First-principles data

With r2SCAN+rVV10, we obtain for ordered Cs0.5K0.5Po (space group P-6m2) a Po–Po nearest-neighbor distance of 2.98 Å, a nearest-neighbour K–Po distance of 3.69 Å and a nearest-neighbour Cs–Po distance of 3.90 Å.
With r²SCAN, we obtain for IrSr3Ge3 (space group Cmcm) a dip position in the reflection spectrum of 420 nm and a reflectance at the local minimum of the reflection spectrum of 38 %.
Calculations on NiK2Se2 (space group Immm) with r2SCAN + SOC yield a SOC-induced valence-band spin splitting of 0.00 meV, a linear spin-splitting coefficient for holes of 0.00 eV Å, a conduction-band spin splitting Δ_c of 0.00 meV and a conduction-band spin-splitting coefficient α of 0.00 eV Å.
With r2SCAN+rVV10, we obtain for Sn2La4I3 (space group P-3m1) a nearest-neighbour La–Sn distance of 3.18 Å and a nearest-neighbour La–I distance of 3.32 Å.